Within r2SCAN, P at the Σ7 symmetric tilt GB with (321) boundary plane and [-111] rotation axis in fcc Ir (replacing Ir at the most open boundary site, coverage of one solute atom per 0.83 nm²) (remark: this method missed its lab check) is found to have a segregation energy from a substitutional site in bulk Ir (negative if bound) of -2.00 eV.